Simulation summary

Calculations on Ni2 Pd6 V1 in C2/m with r2SCAN yield a T_Curie of 303 K, a mean-field ordering temperature of 333 K, a Weiss temperature of 333 K and a magnon energy bandwidth of 147 meV.

With r2SCAN, we obtain for Pd1 Rh1 Sn1 Ti1 in I-4m2 a T_Curie of 111 K, a mean-field ordering temperature of 117 K, a Weiss temperature of 117 K and a magnon energy bandwidth of 81 meV.

With r2SCAN, we obtain for Ga2 Rh4 Sc1 V1 in P4/mmm a T_Curie of 60 K, a mean-field ordering temperature of 68 K, a Weiss temperature of 68 K and a magnon energy bandwidth of 35 meV.

With r2SCAN, we obtain for Mn4 Ti5 in P-3m1 a T_Curie of 1060 K, a mean-field ordering temperature of 1410 K, a Weiss temperature of 1380 K and a magnon energy bandwidth of 496 meV.